Calculated properties

When thortveitite-type indium disilicate is calculated with optB86b-vdW, the calculated largest energy gap near the Fermi level is 3.017 eV and the calculated ε(lowest unoccupied) − ε(highest occupied) is 3.017 eV.

We ran B3LYP on a substitutional Nb impurity at the Sn site (Nb_Sn) in stannite CZTS (1 out of 4) and found that its calculated largest energy gap near the Fermi level is 0.997 eV, its calculated ε(lowest unoccupied) − ε(highest occupied) is 0.997 eV, its net spin magnetization integrated over the cell is 1 μ_B and its maximum local spin moment is 0.666 μ_B.

When rhombohedral Y₆IrO₁₂ in No. 148 is calculated with r²SCAN+rVV10, the calculated largest energy gap near the Fermi level is 2.678 eV and the calculated ε(lowest unoccupied) − ε(highest occupied) is 0.997 eV.

We ran PBE0 on a substitutional Y impurity at the Ba site (Y_Ba) in rhombohedral Ba₂LaRuO₆ in No. 148 (1 out of 6) (remark: not the ground state; doubtful) and found that its calculated largest energy gap near the Fermi level is 1.071 eV.